Computed values

| Compound | Symmetry | System | Method | Remark | Energy of formation [eV per atom] |
|---|---|---|---|---|---|
| ordered AlSb0.5As0.5 | #65 | 1 + 1 superlattice | PBEsol+D3(BJ) | - | -0.1 |
| monoclinic wolframite NbO4Sc | - | - | DFT-LDA | doubtful: it includes the strain energy of another functional's geometry | -3.6 |